{"compound": "Al2 Ca1 Te4", "space_group": "#82", "method": "HSEsol", "calculated smallest valence-to-conduction band separation at the same k-point [eV]": 3.12, "volumetric mass density [g/cm3]": 4.39, "signed distance to the hull of all other phases (positive above) [meV/atom]": 57}
{"compound": "F6 Mn1 Sn1", "space_group": "#225", "method": "r²SCAN+U", "calculated smallest valence-to-conduction band separation at the same k-point [eV]": 2.93}
{"compound": "Fe2 O6 U1", "space_group": "#163", "method": "DFT (r2SCAN)", "calculated smallest valence-to-conduction band separation at the same k-point [eV]": 1.26}
{"compound": "Ba1 Cu1 Te3 Y1", "space_group": "#63", "method": "DFT (PBE)", "calculated smallest valence-to-conduction band separation at the same k-point [eV]": 0.86}